Simulation summary

Compound, Functional, Remark, Result
"melt-quenched amorphous Ga–Ge–Se (24 at.% Ga, 34 at.% Ge and 42 at.% Se)", r2SCAN with HSE06's shift, "a learned potential made the glass; this method failed a lab check: Tauc gap, between like materials", theoretical optical band gap E_g from the Tauc plot 0.856 eV
melt-quenched amorphous In₀.₃₇Sn₀.₃Zn₀.₂₅Al₀.₀₈Ox, r2SCAN with HSE06's shift, a learned potential made the glass, n at 633 nm 2.065
melt-quenched amorphous hafnium zirconium aluminum oxynitride (Hf₀.₅₆Zr₀.₃₂Al₀.₁₂O₁.₆₃₇N₀.₂₀₂), r2SCAN with HSE06's shift, a learned potential made the glass, theoretical optical band gap E_g from the Tauc plot 4.20 eV; n at 633 nm 2.169
melt-quenched amorphous Ta₀.₆₇Si₀.₂₅Sr₀.₀₈Ox, r2SCAN with HSE06's shift, a learned potential made the glass, theoretical optical band gap E_g from the Tauc plot 4.90 eV; n at 633 nm 1.900
melt-quenched amorphous Ti₀.₅₆Zr₀.₃₅Al₀.₀₉Ox, r2SCAN+rVV10, a learned potential made the glass, gravimetric density 4.466 g/cm3; E-modulus 132 GPa; average cation CN 5.89; average nearest-neighbor bond length 2.008 angstrom; per-atom formation energy -3.42 eV/atom
melt-quenched amorphous silicon titanium oxide (Ti/(Si+Ti) = 0.17), r2SCAN+rVV10, a learned potential made the glass, gravimetric density 2.406 g/cm3; E-modulus 63.4 GPa; average cation CN 4.05; average nearest-neighbor bond length 1.657 angstrom; per-atom formation energy -3.01 eV/atom
melt-quenched amorphous Ga–Se (29 at.% Ga and 71 at.% Se), r2SCAN with HSE06's shift, a learned potential made the glass, n at 1550 nm 2.630
melt-quenched amorphous LaYOx (La:Y = 61:39), r2SCAN with HSE06's shift, a learned potential made the glass, theoretical optical band gap E_g from the Tauc plot 5.05 eV; n at 633 nm 2.038
amorphous Hf77Al23 oxide, r2SCAN+rVV10, a learned potential made the glass, gravimetric density 8.328 g/cm3; E-modulus 153 GPa; average cation CN 6.08; average nearest-neighbor bond length 2.064 angstrom; per-atom formation energy -3.61 eV/atom
amorphous Si59Al24Sr17 oxide, r2SCAN with HSE06's shift, a learned potential made the glass, theoretical optical band gap E_g from the Tauc plot 6.43 eV; n at 633 nm 1.538
melt-quenched amorphous C₃H₂ (2.467 g/cm3), r2SCAN+rVV10, a learned potential made the glass, E-modulus 378 GPa; average coordination number 3.72; average nearest-neighbor bond length 1.498 angstrom; per-atom formation energy 0.250 eV/atom; hydrostatic pressure P 27 GPa
"melt-quenched amorphous indium zinc tin oxide (Zn/(In+Zn+Sn) = 0.36, Sn/(In+Zn+Sn) = 0.25)", r2SCAN with HSE06's shift, a learned potential made the glass, n at 633 nm 2.126
amorphous Ge50Te36Se14, r2SCAN with HSE06's shift, a learned potential made the glass, n at 1550 nm 4.422
"melt-quenched amorphous Ge–As–Se (42 at.% Ge, 24 at.% As and 34 at.% Se)", r2SCAN with HSE06's shift, "a learned potential made the glass; this method failed a lab check: Tauc gap, between like materials", theoretical optical band gap E_g from the Tauc plot 0.662 eV
melt-quenched amorphous ZrHfTiOx (Zr:Hf:Ti = 57:27:16), r²SCAN, a learned potential made the glass, static relative permittivity ε_r 21.7
"melt-quenched amorphous As–Te–S (41 at.% As, 8.3 at.% Te and 50.7 at.% S)", HSE06, a learned potential made the glass, theoretical E_g excluding tail states 2.28 eV